{"formula": "GaSe", "case": "2D sheet, +1.6% biaxial strain in its plane", "xc": "PBEsol", "remark": "without LO-TO splitting", "highest zone-center phonon [cm⁻¹]": 306}